First-principles data

## amorphous Ga-Zn-O with Ga:Zn = 1:2, O atom (bonded to 4 Zn; 3.72 Å from the defect) at an O vacancy (charge 0; the missing O was bonded to 1 Ga and 3 Zn; nearest metals Zn at 1.4 Å, Ga at 1.7 Å, Zn at 1.9 Å, Zn at 2.4 Å and Zn at 3.4 Å)
HSE06 on r²SCAN geometries results
remark: such values missed their lab check; a learned potential made the glass
C_Q (e²qQ/h) of ¹⁷O: 2.23 MHz

## amorphous Ga-Zn oxide (Ga:Zn = 5:1), O atom (bonded to 3 Ga; 2.96 Å from the defect) at interstitial H (charge -1; as H on metal; nearest metals Ga at 1.5 Å, Ga at 2.7 Å, Ga at 2.8 Å, Ga at 3.2 Å and Zn at 3.4 Å)
LAK on r²SCAN geometries results
remark: such values missed their lab check; a learned potential made the glass; usually not the lowest form at this charge
C_Q (e²qQ/h) of ¹⁷O: 5.99 MHz

## amorphous In-Ga-O with In:Ga = 2:1, O atom (bonded to 2 In and 2 Ga; 3.74 Å from the defect) at an O vacancy holding one H (charge -1; as H on metal; the missing O was bonded to 1 In and 2 Ga; nearest metals Ga at 1.8 Å, Ga at 2.0 Å, In at 2.4 Å, Ga at 2.8 Å and In at 3.1 Å)
HSE06 on r²SCAN geometries results
remark: such values missed their lab check; a learned potential made the glass; it may ionize in a larger cell; metals trap two of the electrons, and in HSE06 such forms are almost never as stable as charge +1; the sign means little, as η is near 1
C_Q (e²qQ/h) of ¹⁷O: -1.54 MHz

## non-crystalline In–Ga–Zn oxide with [In]:[Ga]:[Zn] = 3:1:2, O atom (of a hydroxyl; neighbours In at 2.25 Å (which has 5 O), In at 2.27 Å (5 O), In at 2.51 Å (7 O); H at 0.979 Å; 0.98 Å from the defect) at interstitial H (charge +1; as a hydroxyl; nearest metals Zn at 2.5 Å, In at 2.5 Å, In at 2.8 Å, In at 2.9 Å and Ga at 2.9 Å)
HSE06 on r²SCAN geometries results
remark: such values missed their lab check; a learned potential made the glass
C_Q (e²qQ/h) of ¹⁷O: -5.38 MHz
asymmetry η_Q of the quadrupole coupling tensor: 0.28

## amorphous In-Ga oxide (In:Ga = 1:2), O atom (bonded to 1 In and 2 Ga; 2.70 Å from the defect) at interstitial H (charge -1; as H on metal; nearest metals In at 1.8 Å, Ga at 2.3 Å, Ga at 2.5 Å, In at 3.0 Å and In at 3.1 Å)
HSE06 on r²SCAN geometries results
remark: such values missed their lab check; a learned potential made the glass; usually not the lowest form at this charge
C_Q (e²qQ/h) of ¹⁷O: 5.82 MHz

## non-crystalline In–Ga–Zn oxide with [In]:[Ga]:[Zn] = 1:1:2, O atom (bonded to 1 Ga and 3 Zn; 2.60 Å from the defect) at an O vacancy holding one H (charge -1; as H on metal; the missing O was bonded to 2 Ga and 1 Zn; nearest metals Ga at 1.5 Å, Ga at 1.7 Å, Zn at 2.1 Å, Zn at 3.2 Å and Zn at 3.4 Å)
HSE06 on r²SCAN geometries results
remark: such values missed their lab check; a learned potential made the glass; metals trap two of the electrons, and in HSE06 such forms are almost never as stable as charge +1
C_Q (e²qQ/h) of ¹⁷O: 3.15 MHz

## amorphous In-Zn oxide (In:Zn = 1:5), O atom (bonded to 4 Zn; 2.72 Å from the defect) at interstitial H (charge -1; as a hydroxyl; nearest metals Zn at 2.4 Å, Zn at 2.4 Å, Zn at 2.4 Å, Zn at 2.6 Å and Zn at 2.7 Å)
DFT-r2SCAN results
remark: such values missed their lab check; a learned potential made the glass; metals trap two of the electrons, and in HSE06 such forms are almost never as stable as charge +1; includes a lasting rearrangement of the glass
C_Q (e²qQ/h) of ¹⁷O: -2.13 MHz
asymmetry η_Q of the quadrupole coupling tensor: 0.76

## non-crystalline In–Ga–Zn oxide with [In]:[Ga]:[Zn] = 10:1:1, O atom (bonded to 3 In; to 4 In without the defect; 3.69 Å from the defect) at an O vacancy (charge +2; the missing O was bonded to 3 In and 1 Zn; nearest metals In at 2.0 Å, Zn at 2.2 Å, In at 2.2 Å, In at 2.9 Å and Zn at 3.1 Å)
DFT-r2SCAN results
remark: such values missed their lab check; a learned potential made the glass; includes a lasting rearrangement of the glass
C_Q (e²qQ/h) of ¹⁷O: 4.04 MHz
asymmetry η_Q of the quadrupole coupling tensor: 0.14

## amorphous In-Ga-Zn oxide (In:Ga:Zn = 2:1:2), O atom (bonded to 1 In and 2 Ga; 2.79 Å from the defect) at interstitial H (charge -1; as H on metal; nearest metals Zn at 1.7 Å, Ga at 2.0 Å, Zn at 2.0 Å, Ga at 3.1 Å and Zn at 3.2 Å)
DFT-r2SCAN results
remark: such values missed their lab check; a learned potential made the glass; usually not the lowest form at this charge
C_Q (e²qQ/h) of ¹⁷O: 4.98 MHz
asymmetry η_Q of the quadrupole coupling tensor: 0.27

## non-crystalline In–Ga–Zn oxide with [In]:[Ga]:[Zn] = 2:1:3, O atom (bonded to 1 In, 1 Ga and 1 Zn; 3.81 Å from the defect) at an O vacancy (charge 0; the missing O was bonded to 3 In and 1 Zn; nearest metals Zn at 1.9 Å, In at 1.9 Å, In at 2.1 Å, In at 2.3 Å and Ga at 3.3 Å)
LAK on r²SCAN geometries results
remark: such values missed their lab check; a learned potential made the glass
C_Q (e²qQ/h) of ¹⁷O: 4.76 MHz

## amorphous In-Ga oxide (In:Ga = 1:1), O atom (bonded to 1 In and 2 Ga at 1.85 to 2.08 Å), defect-free, quenched sample 6
LAK on r²SCAN geometries results
remark: such values missed their lab check; a learned potential made the glass
C_Q (e²qQ/h) of ¹⁷O: 4.60 MHz

## amorphous In-Ga-O with In:Ga = 1:5, O atom (bonded to 3 Ga; 3.64 Å from the defect) at an O vacancy with one H 4.1 Å away (charge +1; as H on metal; the missing O was bonded to 3 Ga; the metals nearest to the vacant site are Ga at 2.2 Å, Ga at 2.6 Å, Ga at 2.9 Å, Ga at 3.1 Å and Ga at 3.1 Å)
DFT-r2SCAN results
remark: such values missed their lab check; a learned potential made the glass
C_Q (e²qQ/h) of ¹⁷O: 5.79 MHz
asymmetry η_Q of the quadrupole coupling tensor: 0.13

## amorphous In-Ga-Zn oxide (In:Ga:Zn = 1:4:1), O atom (bonded to 3 Ga; 3.69 Å from the defect) at interstitial H (charge +1; as a hydroxyl; nearest metals Ga at 2.4 Å, Ga at 2.6 Å, In at 2.6 Å, Zn at 2.8 Å and In at 3.3 Å)
HSE06 on r²SCAN geometries results
remark: such values missed their lab check; a learned potential made the glass; includes a lasting rearrangement of the glass; the sign means little, as η is near 1
C_Q (e²qQ/h) of ¹⁷O: 6.39 MHz

## non-crystalline In–Ga–Zn oxide with [In]:[Ga]:[Zn] = 1:3:6, O atom (bonded to 1 In, 1 Ga and 1 Zn; 3.52 Å from the defect) at interstitial H (charge -1; as H on metal; nearest metals Zn at 1.7 Å, Ga at 1.9 Å, Ga at 2.8 Å, In at 2.8 Å and Zn at 2.9 Å)
DFT-r2SCAN results
remark: such values missed their lab check; a learned potential made the glass; usually not the lowest form at this charge
C_Q (e²qQ/h) of ¹⁷O: 4.58 MHz
asymmetry η_Q of the quadrupole coupling tensor: 0.14

## amorphous In-Ga-Zn oxide (In:Ga:Zn = 1:3:2), O atom (bonded to 1 In, 1 Ga and 2 Zn; 2.87 Å from the defect) at interstitial H (charge +1; as a hydroxyl; nearest metals Ga at 2.4 Å, Zn at 2.6 Å, In at 3.0 Å, Ga at 3.1 Å and Zn at 3.3 Å)
HSE06 on r²SCAN geometries results
remark: such values missed their lab check; a learned potential made the glass
C_Q (e²qQ/h) of ¹⁷O: 1.80 MHz

## non-crystalline In–Ga–Zn oxide with [In]:[Ga]:[Zn] = 1:2:1, O atom (bonded to 2 In and 2 Ga; 2.42 Å from the defect) at an O vacancy (charge +2; the missing O was bonded to 2 Ga and 2 Zn; nearest metals Ga at 2.1 Å, Zn at 2.2 Å, Zn at 2.5 Å, Ga at 2.6 Å and Ga at 3.4 Å)
HSE06 on r²SCAN geometries results
remark: such values missed their lab check; a learned potential made the glass
C_Q (e²qQ/h) of ¹⁷O: -3.58 MHz